compound, case, theory, mean in-plane stiffness (2D Young's modulus) [N/m]
Sb, sheet, PBEsol, 39.94
WTe2, two-dimensional structure, PBE, 86.12
ZrO2, two-dimensional structure, PET-MAD-S 1.6 (machine-learned potential), 155.2
SnS, two-dimensional structure, PBE, 26.32
Tl2O, two-dimensional structure, MACE-MPA-0 (machine-learned potential), 27.25
ZrSSe, sheet, PBE, 67.02
La2OSe2, two-dimensional structure, PBE, 152.7
As, sheet, MACE-MPA-0 (machine-learned potential), 40.27
PtSe2, two-dimensional structure, GFN1-xTB (tight binding), 46.34
GaTe, sheet, PET-OMAD-S (machine-learned potential), 54.45
GeSe, two-dimensional structure, PBEsol, 47.06
PtTe2, two-dimensional structure, PBE, 60.35
NbSSe, two-dimensional structure, PET-OMAD-S (machine-learned potential), 61.80
TlGaSSe, two-dimensional structure, PET-OMat-S (machine-learned potential), 43.22
MoS2, two-dimensional structure, WC, 132.3
HfSSe, two-dimensional structure, PBE, 73.58